Simulation summary

Within r2SCAN, KNaCu₂Se₂ [P3̄m1] is found to have a Na quadrupolar coupling magnitude of 0.370 MHz, a highest zero-field quadrupole resonance frequency of the Na nuclei of 0.185 MHz, a principal EFG component V_zz at the Cu site of 10.8 ×10²¹ V/m², an asymmetry parameter η of the Cu EFG tensor of 0.00, a Cu quadrupolar coupling magnitude of 57.6 MHz and a highest zero-field quadrupole resonance frequency of the Cu nuclei of 28.8 MHz.
CsH2F [Pmmn] was studied in r2SCAN+rVV10, where its H quadrupolar coupling magnitude equals 0.222 MHz, its highest zero-field quadrupole resonance frequency of the H nuclei equals 0.167 MHz, its principal EFG component V_zz at the F site equals 0.92 ×10²¹ V/m² and its asymmetry parameter η of the F EFG tensor equals 0.04.
SrCaMnTe₃ [Cmcm] was studied in r2SCAN+rVV10, where its Ca quadrupolar coupling magnitude equals 0.536 MHz, its highest zero-field quadrupole resonance frequency of the Ca nuclei equals 0.115 MHz, its principal EFG component V_zz at the Mn site equals 1.95 ×10²¹ V/m², its asymmetry parameter η of the Mn EFG tensor equals 0.91, its Mn quadrupolar coupling magnitude equals 15.6 MHz and its highest zero-field quadrupole resonance frequency of the Mn nuclei equals 4.18 MHz.
Within r2SCAN, BiMgPtO6 [P42nm] is found to have a Mg quadrupolar coupling magnitude of 3.76 MHz and a highest zero-field quadrupole resonance frequency of the Mg nuclei of 1.12 MHz.